First-principles data

| compound | case | functional | remark | mean magnitude of the ¹⁷O quadrupolar coupling constant C_Q over 24 sites [MHz] | min abs(C_Q) of ¹⁷O over 24 sites [MHz] | maximum absolute nuclear quadrupole coupling constant C_Q of oxygen-17 among 24 sites [MHz] | site-to-site variation in the absolute ¹⁷O quadrupole coupling constant C_Q (1σ, 24 sites) [MHz] | mean absolute nuclear quadrupole coupling constant C_Q of oxygen-17 across the 5 sites bonded to 3 indium and 1 zinc neighbours [MHz] | mean abs(C_Q) of ¹⁷O over 5 sites coordinated by 1 In, 1 Ga and 2 Zn [MHz] |
|---|---|---|---|---|---|---|---|---|---|
| amorphous In-Ga-Zn-O (In:Ga:Zn = 3:1:2) | O atom (of those within 4 Å) whose 1s level changes most at an O vacancy (charge 0) | LAK on r²SCAN geometries | such values missed their lab check; a learned potential made the glass; some sites may ionize in a larger cell; some sites include a lasting rearrangement of the glass | 2.98 | 0.29 | 5.73 | 1.19 | 1.80 | 3.13 |